Simulation summary

HSE06 on r²SCAN geometries run on a-InGaZnO4 at a low density of 5.53 g/cm³, O atom (bonded to 2 In, 1 Ga and 1 Zn at 1.86 to 2.23 Å), pristine, quenched model 6 (remark: such values missed their lab check; a learned potential made the glass) finished: NQCC C_Q for ¹⁷O = -2.08 MHz